Within HSE06 ΔSCF on r²SCAN+rVV10 geometries, an N atom (in C8H26HfN4; bonded to H, 2 C and Hf; donating an H bond to O) of reacted Hf(NMe2)4 (turned into C8H26HfN4 (with H2 from the slab, on O)) on hydroxylated monoclinic ZrO2(001), with 7.5 bridging OH per nm² (coverage 0.93 per nm²) (remark: not checked against measurements; other products may be lower) is found to have a core-level N 1s binding-energy shift (relative to N bonded to 2 C and Hf in gaseous Hf(NMe2)4) of 1.64 eV.
The reaction O-BMe2* + O3 → O-BMe(OOOMe)* (oxidant's insertion; following O-H* + BMe3 → O-BMe2* + CH4; the grafted B is bonded to one O of the surface) on silanol-terminated SiO2(101) in the α-cristobalite structure, α_OH = 4.9 OH/nm² (single silanols only) (1.63 nm² cell) was studied in transition-state theory on HSE06-D3(BJ)//r²SCAN+rVV10 (remark: not checked against measurements; a barrierless path may exist; a lower path may exist; one determinant describes ozone poorly; other bonds change too), where its log10 of the rate constant of crossing the barrier in s⁻¹ (from the adsorbed state, 300 °C) equals 8.7.
an excess oxygen atom in a-Ta39Al14N47 (in one cell, at the highest saddle of the easiest endless path, with nearby atoms Ta 2.01, Ta 2.04, Al 2.19 Å away) was studied in r²SCAN (remark: a learned potential made the glass), where its Bader charge of O equals -1.33 e, its rough partial volume of O equals 2.1 Å³ and its largest displacement of a host atom (one of N) equals 1.09 Å.
An O atom (bonded to 3 Ga; 2.09 Å from the defect) at interstitial H (charge -1; as a hydroxyl; nearest metals Ga at 2.3 Å, Ga at 2.7 Å, Ga at 2.7 Å, Ga at 2.7 Å and In at 2.8 Å) in amorphous indium gallium oxide with an atomic In:Ga ratio of 1:5 was studied in LAK on r²SCAN geometries (remark: such values missed their lab check; a learned potential made the glass; metals trap two of the electrons, and in HSE06 such forms are almost never as stable as charge +1; includes a lasting rearrangement of the glass), where its quadrupole coupling C_Q of ¹⁷O equals 4.70 MHz.
Cleavage along the (101) plane of Al3Zr (No. 139) (D023 structure, cut between atomic planes 0.49 Å apart, with Al outermost on both sides) was studied in r²SCAN+rVV10 on r²SCAN geometries (remark: not checked against measurements), where its relaxed work of separation (both faces together, in the 1×1 cell) equals 4.03 J/m², its rigid work of separation (both faces together, unrelaxed) equals 4.27 J/m² and its peak traction (in rigid separation, estimated at r2SCAN's peak opening) equals 25.7 GPa.
An In atom (with a share of the trapped electrons; neighbours O at 2.10, 2.17, 2.25 and 2.38 Å; nearest metal In at 2.81 Å; 2.42 Å from the defect) at an O vacancy holding one H (charge -1; as H on metal; the missing O was bonded to 1 In, 1 Ga and 2 Zn; nearest metals Ga at 1.9 Å, Zn at 2.1 Å, In at 2.4 Å, Zn at 2.6 Å and In at 3.3 Å) in amorphous oxide with a metal composition of In:Ga:Zn = 1:1:4 was studied in r²SCAN (remark: such values missed their lab check, which had only other elements; a learned potential made the glass; it may ionize in a larger cell; metals trap two of the electrons, and in HSE06 such forms are almost never as stable as charge +1; the sign means little, as η is near 1), where its quadrupole coupling C_Q of ¹¹⁵In equals 315 MHz and its field-gradient asymmetry η equals 0.94.
Within rev-vdW-DF2 on r²SCAN+rVV10 geometries, the reaction Ge-Ge + CH3OH → Ge-OCH3 + H-Ge of one molecule with one Ge-Ge bond in GeSe with an amorphous structure (mean over 3 typical bonds) (remark: barely checked against measurements; a learned potential made the glass; probably about 0.2 eV too low, to judge by coupled cluster on molecules; many such bonds gave no path; at some sites the attacked bond doesn't fully break) is found to have an activation barrier (from the molecule's lowest state beside the bond) of 2.00 eV.
An O atom (bonded to 1 In and 2 Zn; 3.45 Å from the defect) at interstitial H (charge +1; as a hydroxyl; nearest metals In at 2.4 Å, Zn at 2.4 Å, In at 2.7 Å, Zn at 2.7 Å and In at 2.7 Å) in amorphous In-Zn oxide (In:Zn = 1:1) was studied in r²SCAN (remark: such values missed their lab check; a learned potential made the glass), where its quadrupole coupling C_Q of ¹⁷O equals -4.17 MHz and its field-gradient asymmetry η equals 0.40.
Within RPBE on r²SCAN+rVV10 geometries, a wurtzite-type Al0.67Sc0.33N(0001) capacitor with Ti-terminated TiN(111) electrodes at zero bias (8 cation planes thick, ordered alloy with zigzag chains of the rarer cation, rock-salt TiN strained to fit the film, abrupt single-domain model, with 1 N removed and 1 O added for each outermost cation at its top interface, polarized away from the top interface) (remark: not checked against measurements; the electrode is strained by up to 5.6%; includes any change in the interface's reconstruction) is found to have an energy change from the stoichiometric interface (relative to N2 and O2 at 0 K, uncorrected) of -1.85 eV per N replaced.
Randomly distributed Pd_Rh substitutional defects in Rh (No. 225) (5.8 per 100 lattice sites) was studied in PBEsol, where its shortest distance from Pd to the nearest Pd equals 2.68 Å, its shortest distance from Pd to the nearest Rh equals 2.66 Å and its shortest distance from Rh to the nearest Rh equals 2.63 Å.
Within PBEsol on rescaled r²SCAN geometries, C at an interstitial site in AlTi2N (No. 194) (most stable site, C takes a site of N and pushes that atom out, C next to 6 Ti, host N displaced off the lattice sites, C taken from CH4 with release of H2) (remark: not checked against measurements; the lowest interstitial has a host atom off its site, which may take a high barrier to reach; in the undisturbed crystal it would dissolve less, bind to vacancies more strongly and perhaps move faster) is found to have a solution energy (without zero-point energy) of 1.93 eV and a solution energy (with zero-point energy from r2SCAN) of 1.40 eV.
P on Ge's site next to a vacancy of Ge in diamond-cubic Ge (Fd-3m) (at the measured lattice, charge 0, spin 1/2, about Cs symmetry, nucleus: Ge with 3 Ge at 2.46 to 2.48 Å, with the most spin) was studied in DD-PBE0 on HSE06 geometries (remark: probably depends on the cell's size; sensitive to the k-mesh), where its net spin on the atom (in its Voronoi cell) equals 0.253 electrons.
The reaction I(g) → I(surface) on initially clean Ru(0001) after adsorption of 7.9 I atoms per nm² (0.76 nm² cell) was studied in RPBE//r²SCAN+rVV10 (remark: r2SCAN+rVV10 missed its lab check), where its mean reaction energy (from zero up to this coverage) equals -1.94 eV.
Hf on Si's site next to a vacancy of N in β-Si3N4 (P63/m) (on the N site with 3 Si neighbours at a mean 1.74 Å, net spin 1 μB at charge -2 and 0 μB at charge -3) was studied in HSE06 (remark: such values missed their lab check), where its emission width at 0 K (hole capture at charge -3) equals 0.63 eV.
Within r²SCAN+rVV10, a freestanding rutile-type TiO2 (P42/mnm) nanosheet with (110) faces and a thickness of 6 cation layers (2×1 cell, bare, doped with 1 Ta for Ti and 1 N for O per 38 Å² cell, dopants in the outermost cation layer) (remark: this method missed its lab check) is found to have a segregation energy from the film's middle (negative if favorable) of -0.370 eV per Ta.
Within HSE06-D3(BJ) on r²SCAN+rVV10 geometries, one N atom on free-standing graphene with a six-atom hole (one ring) whose 6 rim atoms each carry one H (where it lands) (remark: bonds of the sheet break open) is found to have a net spin moment of 1 μB.
Within a mean-field microkinetic model on r²SCAN+rVV10//rev-vdW-DF2 (worse than guessing on published processes), thermal ALD of TiAl on Al-terminated γ-TiAl(110) from TiBr4, then Al(N(CH3)2)3, then H2 (doses: 10 Pa for 2 s then 100 Pa for 10 s then 100 Pa for 10 s, with 5 s purges) (remark: this model missed its lab check; saturation is unsure, as dense layers rebuild the surface; the slab's lower magnetic state isn't used; etching, with solid TiC favoured; that may be false, as this functional puts deposition too far uphill) is found to have a net Al growth per cycle (300 °C) of -3.3 atoms/nm² and a net Ti growth per cycle (300 °C) of -3.3 atoms/nm².
Within RPBE on r²SCAN geometries, Li incorporated on the Ti sublattice in TiSi2 (No. 63) (rich limits set by the pure elements or spontaneous vacancies, ignoring other compounds) (remark: not checked against measurements) is found to have a solution energy (Ti-rich, Li from bulk Li) of 1.83 eV and a solution energy (Si-rich, Li from bulk Li) of 0.45 eV.
one Se atom on free-standing graphene with a trivacancy was studied in transition-state theory on r²SCAN+rVV10 (remark: not checked against measurements; bonds of the sheet break open; only between two bound sites, not for getting free; assumes that the spin changes freely; rough, by a factor of ten or more; no tunnelling), where its log10 of the rate of crossing the barrier through the sheet in s⁻¹ (from where it lands, 25 °C) equals -2.8, its log10 of the prefactor for crossing the barrier through the sheet in s⁻¹ (from where it lands, 25 °C) equals 12.7, its log10 of the rate of crossing the barrier through the sheet in s⁻¹ (from where it lands, 400 °C) equals 5.8 and its log10 of the prefactor for crossing the barrier through the sheet in s⁻¹ (from where it lands, 400 °C) equals 12.7.
Si dopant on the C lattice site at the Shockley partial with 30° between its line and Burgers vector in C (No. 227) (Burgers vector 1/6⟨112⟩, line along ⟨110⟩, glide plane (111), core structure: glide set, with its core atoms paired along the line, one defect per 10.1 Å of line) was studied in r²SCAN (remark: this method missed its lab check in Si), where its binding energy to the dislocation (positive if they attract, Fermi level 0.07 eV above the valence band) equals 1.75 eV and its binding energy to the dislocation (positive if they attract, Fermi level 4.16 eV above the valence band) equals 3.44 eV.
Within r²SCAN+rVV10, a parallel bilayer of GaSe-type InTe in AbbA BccB stacking (sites lettered from the bottom, anions in capitals) is found to have an interlayer spacing between the facing atomic planes of 3.381 Å, an interlayer shear mode of rigid layers of 11.6 cm-1 and an interlayer breathing mode of rigid layers of 19.5 cm-1.
Within r²SCAN-D4/SMD//B3LYP-D4, the cleavage of the Si-H bond of Si(GeH3)3-H (a cluster model of SiGe) by F⁻ with NH4⁺ in aqueous solution (3 further explicit waters, etchant at 1 mol/L, its parts already together, associative path) (remark: this method missed its lab check; the change with temperature is unreliable) is found to have a log10 of the Eyring rate per bond in s⁻¹ (80 °C, 1 mol/L of preassociated etchant) of -2.2.
Within r²SCAN molecular dynamics, the O PKA in Si2N2O (sinoite structure, axes c < b < a, bonded to 2 Si, 200-atom cell at 0 K, kicked about 3° off [010], 74° from pointing at a bonded neighbour, on a line that passes 1.6 Å from the Si atom 0.4 Å ahead, one trajectory after a recoil of 18.8 eV) is found to have a potential energy over the perfect crystal's (at 2.99 fs) of 0.63 eV, a potential energy over the perfect crystal's (at 3.74 fs) of 0.95 eV, a potential energy over the perfect crystal's (at 6 fs) of 2.30 eV, a potential energy over the perfect crystal's (at 8.33 fs) of 4.39 eV, a potential energy over the perfect crystal's (at 12.53 fs) of 8.36 eV and a potential energy over the perfect crystal's (at 18.79 fs) of 10.80 eV.
Within r²SCAN+rVV10, an isolated slab with 10 metal-atom layers built from bulk ferroelectric Pca21 HfO2 in the (111) orientation (polar axis c, bare) (remark: not checked against measurements; includes the effect of the field from its faces' net charge) is found to have an excess stress per face along the cell's 7.11 Å edge (positive if tensile) of 1.87 N/m, an excess stress per face perpendicular to the cell's 7.11 Å edge (positive if tensile) of 2.51 N/m and a magnitude of the shear excess stress per face along the cell's 7.11 Å edge of 0.02 N/m.